DFT results

- methylated a-SiO2 representing SiOCH, with surface densities of 2.8 nm⁻² for Si-CH3 and 1.4 nm⁻² for OH, reaction [C5H7O2]* + MoO2Cl2 → Cl* + [C5H7O2]MoO2Cl* at a full inhibitor layer of acetylacetone (enol) (bound by Hacac + OH* → C5H7O2* + H2O; 0.7 per nm²), in-plane cell area 1.45 nm², pressure of the gas 10 Pa: transition-state theory on r2SCAN+rVV10 (remark: not checked against measurements; from a constrained structure, not a true saddle; one patch of a glass that a learned potential made; the product can fall back, so it assumes a further step that takes 1 s; the slab may have a lower form; with estimated vibrations) log10 of net reaction events per site per second at 250 °C, disregarding competing reactions -23.1, log10 of net reaction events per site per second at 400 °C, disregarding competing reactions -20.9, log10 of net reaction events per site per second at 550 °C, disregarding competing reactions -19.5
- Ru(0001) (clean surface), reaction CoCp(CO)2 → C7H4CoO2* + H* (by C-H scission; CoCp(CO)2 = dicarbonyl(cyclopentadienyl)cobalt) at a full inhibitor layer of bis(dimethylamino)dimethylsilane (bound by SiMe2(NMe2)2 → SiC6H17N2* + ½ H2; 1.9 per nm²), in-plane cell area 1.57 nm², pressure of the gas 10 Pa: transition-state theory on rev-vdW-DF2//r2SCAN+rVV10 (remark: not checked against measurements; an unconfirmed saddle; no path to this product was searched; the inhibitors move aside, over an unknown barrier; with estimated vibrations) log10 of net reaction events per site per second at 150 °C, disregarding competing reactions -11.8, log10 of net reaction events per site per second at 250 °C, disregarding competing reactions -9.9, log10 of net reaction events per site per second at 350 °C, disregarding competing reactions -8.5
- NH2/NH-terminated amorphous Si3N4 (4.3 NH2/nm², 4.3 NH/nm²), reaction N-[C3H7Cl2Si]* + Ru(EtCp)2 → N-Ru(EtCp)* + [C3H7Cl2Si]EtCp (Ru(EtCp)2 = bis(ethylcyclopentadienyl)ruthenium) at a full inhibitor layer of trichloro(propyl)silane (bound by Si(nPr)Cl3 + H* → SiC3H7Cl2* + HCl; 2.6 per nm²), less one molecule per cell,, in-plane cell area 1.16 nm², pressure of the gas 10 Pa: transition-state theory on r2SCAN+rVV10 (remark: not checked against measurements; a spectator ligand has slipped on or left its metal; from a constrained structure, not a true saddle; its edge-sharing tetrahedra may be unusually reactive; one patch of a glass that a learned potential made; the separated products may be too high; the slab has a lower form; with estimated vibrations) log10 of net reaction events per site per second at 150 °C, disregarding competing reactions -37.6, log10 of net reaction events per site per second at 250 °C, disregarding competing reactions -30.7, log10 of net reaction events per site per second at 350 °C, disregarding competing reactions -26.0
- amorphous Al2O3 surface with an OH density of 7.2 nm⁻², reaction [C6H6N]* + Mo(C6H6)2 → [C6H6N]Mo(C6H6)* + C6H6 at a full inhibitor layer of aniline (bound by aniline + OH* → C6H6N* + H2O; 4.5 per nm²), in-plane cell area 1.11 nm², pressure of the gas 10 Pa: transition-state theory on rev-vdW-DF2//r2SCAN+rVV10 (remark: not checked against measurements; a higher saddle may lie on the way; a structure isn't fully relaxed; from a constrained structure, not a true saddle; one patch of a glass that a learned potential made; the slab has a lower form; with estimated vibrations) log10 of net reaction events per site per second at 150 °C, disregarding competing reactions -60.1, log10 of net reaction events per site per second at 250 °C, disregarding competing reactions -48.4, log10 of net reaction events per site per second at 350 °C, disregarding competing reactions -40.5
- amorphous HfO2 surface with an OH density of 6.7 nm⁻², reaction C6H13S* + H2O → HexSH + OH* at a full inhibitor layer of hexanethiol (bound by HexSH + OH* → C6H13S* + H2O; 4.2 per nm²), in-plane cell area 1.19 nm², pressure of the gas 10 Pa: transition-state theory on optB88-vdW//r2SCAN+rVV10 (remark: r2SCAN+rVV10 missed its lab check on layers' densities and losses; one patch of a glass that a learned potential made; the loss may only thin the layer) log10 of net reaction events per site per second at 150 °C, disregarding competing reactions -1.8, log10 of net reaction events per site per second at 250 °C, disregarding competing reactions -1.2, log10 of net reaction events per site per second at 350 °C, disregarding competing reactions -0.7, log10 of net reaction events per site per second at 450 °C, disregarding competing reactions -0.4